When a Zn atom (bonded to 4 O; 3.85 Å from the defect) at an O vacancy (charge +2; the missing O was bonded to 2 In and 1 Ga; nearest metals In at 2.1 Å, In at 2.5 Å, Ga at 2.6 Å, Ga at 3.2 Å and Zn at 3.6 Å) in low-density non-crystalline InGaZnO4 (mass density 5.53 g/cm³) is calculated with r2SCAN (remark: such values missed their lab check; a learned potential made the glass; includes a lasting rearrangement of the glass), the ⁶⁷Zn quadrupolar coupling constant C_Q is 22.4 MHz and the EFG asymmetry parameter η is 0.15.